Computed values

We ran PBEsol+D3(BJ) on ordered Cd₀.₈Zn₀.₂Se₀.₈S₀.₂ (P1) and found that its electron band mass is 0.07 m_0.
When the (010) facet of iron boride (Fe₃B) (Pnma) (slab thickness = 9.8 Å) is calculated with DFT (PBEsol), the electron work function is 4.03 eV.